Simulation summary

Q: What does rev-vdW-DF2 give for CF3C(O)2CHC(O)O adsorbed on Cu(111)?
A: The shortest bond from adsorbate O to surface Cu is 1.96 Å, the shortest bond from adsorbate C to surface Cu is 2.20 Å, the longest O-C bond length within the adsorbate is 1.42 Å, the longest C-C bond length within the adsorbate is 1.56 Å and the C-F bond length within the adsorbate is 1.35 Å.